{"formula": "the reaction CH3NCH2* → CH3NCH* + H* on Al-terminated Al3Ti(110)", "xc": "RPBE//rev-vdW-DF2", "activation barrier from the adsorbed reactant [eV]": 0.61, "energy of the transition state relative to the gas-phase reactant [eV]": 0.22}
{"formula": "ring-opening reaction of cyclo[CCCHCHCHCH]* to adsorbed CCHCHCHCHC over Ru(0001)", "xc": "RPBE//rev-vdW-DF2", "activation barrier from the adsorbed reactant [eV]": 0.83}
{"formula": "reaction Al(CH3)2Cl* → Al(CH3)Cl* + CH3* on Al-terminated θ-CuAl2(001) precovered with 15.7 Al per nm²", "case": "1.46 nm² of surface per periodic cell", "xc": "r2SCAN+rVV10//rev-vdW-DF2", "remark": "the same calculation in rev-vdW-DF2 missed its lab check on clean surfaces' barriers", "activation barrier from the adsorbed reactant [eV]": 0.14, "energy of the transition state relative to the gas-phase reactant [eV]": -1.20, "energy of the transition state less that on the clean surface, both relative to the gas [eV]": -0.06}
{"formula": "Cl-transfer step from adsorbed SiCl3CH3 to the W(110) surface, SiCl3CH3* → SiCl2CH3* + Cl*", "xc": "rev-vdW-DF2", "remark": "this method missed its lab check", "activation barrier from the adsorbed reactant [eV]": 0.17, "energy of the transition state relative to the gas-phase reactant [eV]": -0.47}
{"formula": "H-transfer step from adsorbed CH2C(O)CHC(CH2)O to the Mo(321) surface, CH2C(O)CHC(CH2)O* → CH2C(O)CHC(CH)O* + H*", "xc": "RPBE//rev-vdW-DF2", "activation barrier from the adsorbed reactant [eV]": 0.72}
{"formula": "the reaction Rh(C2H4)(CO)2* → Rh(CO)2* + C2H4* on Al/Rh-terminated RhAl(110)", "xc": "RPBE//rev-vdW-DF2", "activation barrier from the adsorbed reactant [eV]": 0.56}
{"formula": "I loss from SiI2N(C(CH3)(NCH3))(CH3)* to give SiIN(C(CH3)(NCH3))(CH3)* + I* on the Ni/Si-terminated (111) facet of NiSi", "xc": "optB88-vdW//rev-vdW-DF2", "remark": "the same calculation in rev-vdW-DF2 missed its lab check", "activation barrier from the adsorbed reactant [eV]": 0.16}
{"formula": "the reaction CHNH2* → CHNH* + H* on Al/Sc-terminated Al3Sc(111)", "xc": "RPBE//rev-vdW-DF2", "activation barrier from the adsorbed reactant [eV]": 1.23}
{"formula": "surface reaction BH2OC(CH3)(CHC(CH3)(O))_ads → acac_ads + BH2_ads on Ir(211)", "case": "acac: acetylacetonate", "xc": "optB88-vdW//rev-vdW-DF2", "remark": "the same calculation in rev-vdW-DF2 missed its lab check; a bond is so stretched that an adsorbate may be little more than its pieces; the barrier may be far too high, as the path may not begin at the reactant's lowest pose; the saddle is mainly another motion than the bond's breaking; further bonds break past the saddle", "activation barrier from the adsorbed reactant [eV]": 0.91}
{"formula": "splitting of chemisorbed CH3CH2CH2 into adsorbed CH3CH2CH and a hydrogen adatom on Si-terminated NiSi2(111)", "xc": "r2SCAN+rVV10//rev-vdW-DF2", "remark": "the same calculation in rev-vdW-DF2 missed its lab check", "activation barrier from the adsorbed reactant [eV]": 1.88}
{"formula": "the reaction CH2N* → CH2* + N* on Si-terminated CoSi2(111)", "xc": "optB88-vdW//rev-vdW-DF2", "remark": "the same calculation in rev-vdW-DF2 missed its lab check", "activation barrier from the adsorbed reactant [eV]": 1.87}
{"formula": "dissociation of adsorbed WOCl4 into WOCl3* and Cl* on Si-terminated t-WSi2(112) (tetragonal)", "xc": "optB88-vdW//rev-vdW-DF2", "remark": "the same calculation in rev-vdW-DF2 missed its lab check; the barrier may be too low, as DFT didn't follow the whole path; the saddle is mainly another motion than the bond's breaking", "activation barrier from the adsorbed reactant [eV]": 0.34, "energy of the transition state relative to the gas-phase reactant [eV]": -2.07}
{"formula": "splitting of adsorbed CH2CHC into adsorbed CHCHC and one hydrogen adatom on the silicon-terminated (10-11) plane of hexagonal MoSi2", "xc": "RPBE//rev-vdW-DF2", "activation barrier from the adsorbed reactant [eV]": 0.75}
{"formula": "the reaction TiBr* → Ti* + Br* on Si-terminated C54-TiSi2(111) precovered with 8.8 Si per nm²", "case": "1.36 nm² cell", "xc": "r2SCAN+rVV10//rev-vdW-DF2", "remark": "the same calculation in rev-vdW-DF2 missed its lab check on clean surfaces' barriers", "activation barrier from the adsorbed reactant [eV]": 1.03, "reverse activation barrier from the separately adsorbed products [eV]": 0.23, "energy of the transition state less that on the clean surface, both relative to the gas [eV]": -0.09}
{"formula": "decomposition of adsorbed Al(CH3)3Cl to adsorbed Al(CH3)2Cl and adsorbed CH3 on Al/Ni-terminated NiAl(110)", "xc": "optB88-vdW//rev-vdW-DF2", "remark": "the same calculation in rev-vdW-DF2 missed its lab check", "activation barrier from the adsorbed reactant [eV]": 0.21}
{"formula": "dissociation of adsorbed CO2 into adsorbed CO and an adsorbed O atom on Ni-terminated δ-Ni2Si(100) (axes b < a < c)", "xc": "r2SCAN+rVV10//rev-vdW-DF2", "remark": "the same calculation in rev-vdW-DF2 missed its lab check", "activation barrier from the adsorbed reactant [eV]": 0.63, "energy of the transition state relative to the gas-phase reactant [eV]": -0.02}